First-principles data

Crystal	Case	Method	Remark	Result
reaction Ru(cymene)(chd)* → Ru(cyclo[CH2CHCHCHCHCH])(cymene)* + H* on Ru(10-15) precovered with 0.6 cymene per nm²	1.69 nm² cell, chd: 1,3-cyclohexadiene, cymene: p-cymene	harmonic transition-state theory on optB88-vdW//rev-vdW-DF2	the same calculation in rev-vdW-DF2 missed its lab check on clean surfaces' barriers; an adsorbate's ring lies on the surface, and has nearly left its metal; it may split as it lands; the barrier may be far too high, as the path may not begin at the reactant's lowest pose; the layer rearranges into a higher form than its reference, and a lower one may exist; the search may have missed a lower arrangement of the layer; may be too fast, as any rise to the separated fragments isn't counted	log10 of the forward rate constant in s⁻¹ (200 °C) 7.0; log10 of the forward rate constant in s⁻¹ (300 °C) 8.1; log10 of the forward rate constant in s⁻¹ (400 °C) 8.9
polar orthorhombic (Pca21) Hf0.5Zr0.5O2 with N on 3.12% of the anion sites and F on 3.12% of the anion sites	stress-free, one quasi-random Hf16Zr16O60N2F2 cell, uniform polarization reversal with oxygen crossing the cation planes, through Pbcm	HSE06 on r2SCAN+rVV10 geometries	not checked against measurements	switching barrier 177.9 meV per formula unit
Si(111) with a full monolayer of OH groups in on-top sites	band of the Si-O stretch of OH bonded to Si (4 modes per cell) at the reacting site after the step O-H* + MoO2Cl2 → O-MoO2Cl* + HCl, 1.2 nm² supercell	PBEsol	not checked against measurements; an idealized termination; the product may have lower forms; rough, from few k-points	infrared intensity (per cell, summed over both in-plane directions) 55 km/mol
O-site C near the a-HfO2/a-InGaZnO4 interface	z = 6.7 Å into amorphous InGaZnO4, with z = 0 at interface 1	HISS	one site in one model; one charge is only metastable; the glass itself may hold the carrier; includes a wider rearrangement of the stack; an unsure charge correction; the same calculation in HSE06 missed its lab check	transition level above valence band of amorphous InGaZnO4 (+6/+4) 4.50 eV; transition level above valence band of amorphous InGaZnO4 (+6/+2) 3.71 eV